Calculated properties

* Cu2ZnSnTe3Se (Cm): DFT-r2SCAN rigidity modulus 25 GPa, Young's modulus (Y) 64 GPa
* Y18Cu6ZrSi5S42 (R3): r2SCANh magnetic moment per atom 0.00 μB/atom
* TaWTe4 (Pmn21): r2SCAN+D4 rigidity modulus 21 GPa, Young's modulus (Y) 56 GPa
* ilmenite NaBiO3 (0001) surface: band alignment in G0W0 (on r2SCAN's bands) IP (G0W0) 7.08 eV, G0W0 electron affinity 4.04 eV, Ev(InP) − Ev (G0W0, lowest-energy facet) 1.09 eV, minimum carrier injection barrier from InP in G0W0 0.50 eV, electron injection barrier from InP at the most stable face (G0W0) 0.50 eV